DFT results

Ru(0001)-(2×2) with 0.25 ML of O in hcp sites, C atom (in C2H6N; bonded to 3 H and N; C-N 1.46 Å) of the adsorbed product of the step Hf(NMe2)4 → Hf(NMe2)3* + NMe2*, θ = 0.99 nm⁻² by r2SCAN ΔSCF on r2SCAN+rVV10 geometries (remark: not checked against measurements; the product may have lower forms) -> core-level C 1s binding-energy shift (relative to C bonded to 3 H and N in gaseous Hf(NMe2)4, after adding the adsorbate-free surface's work function) -0.45 eV, initial-state part of the C 1s shift (relative to C bonded to 3 H and N in gaseous Hf(NMe2)4, after adding the adsorbate-free surface's work function) 2.20 eV, final-state (screening) part of the C 1s shift (relative to C bonded to 3 H and N in gaseous Hf(NMe2)4, after adding the adsorbate-free surface's work function) -2.65 eV
α-cristobalite SiO2(101) surface with 4.9 single silanol groups per nm², C atom (bonded to 2 H, C and In; one of 3 alike) of intact adsorbed InEt3, θ = 0.61 nm⁻² by HSE06 ΔSCF on r2SCAN+rVV10 geometries (remark: not checked against measurements) -> core-level C 1s binding-energy shift (relative to C bonded to 2 H, C and In in gaseous InEt3) -0.55 eV
OH-terminated m-HfO2(-111) (terminal OH: 2.3 nm⁻², bridging OH: 2.3 nm⁻²), C atom (bonded to 2 H, C and Al, and to Hf of the surface) of intact adsorbed AlEt3, θ = 0.76 nm⁻² by HSE06 ΔSCF on r2SCAN+rVV10 geometries (remark: not checked against measurements; a bond of the surface opens) -> core-level C 1s binding-energy shift (relative to C bonded to 2 H, C and Al in gaseous AlEt3) -0.68 eV
amorphous Al2O3 with 7.2 OH groups/nm², C atom (in C6H19AlN3; bonded to 3 H and N; C-N 1.45 Å; one of 4 alike) of reacted Al(NMe2)3 (turned into C6H19AlN3 (with H from the slab, on Al and O)), θ = 0.90 nm⁻² by PBEsol ΔSCF on r2SCAN+rVV10 geometries (remark: not checked against measurements; one small patch, and a learned potential made the glass; the surface is metastable, as it has a lower form; other products may be lower) -> core-level C 1s binding-energy shift (relative to C bonded to 3 H and N in gaseous Al(NMe2)3) 0.08 eV
Mo(110)-(2×1) with 0.5 ML of O in threefold hollow sites, C atom (in C3H9Si; bonded to 3 H and Si; one of 3 alike) of reacted SiHMe3 (split into C3H9Si (on O) and H (on Mo)), θ = 0.89 nm⁻² by PBEsol ΔSCF on r2SCAN+rVV10 geometries (remark: not checked against measurements; other products may be lower) -> core-level C 1s binding-energy shift (relative to C bonded to 3 H and Si in gaseous SiHMe3, after adding the adsorbate-free surface's work function) -0.72 eV